DFT results

r2SCAN on r2SCAN+rVV10 geometries predicts that a surface Ti atom (bonded to 4 O, and to O of the adsorbate; 1.6 Å below the adsorbate-free surface's top heavy atom) beside the adsorbed product of the step OH* + HCOOH → O2CH* + H2O on hydroxyl-covered anatase TiO2(001) with a terminal OH density of 4.7 × 10¹⁴ cm⁻² (surface coverage 0.78 nm⁻²) (remark: the real surface's full reconstruction is left out; the product may have lower forms) has a ground-state q_Bader(Ti) of 2.27 e and a Bader charge of Ti with the core hole (hole charge included) of 2.09 e.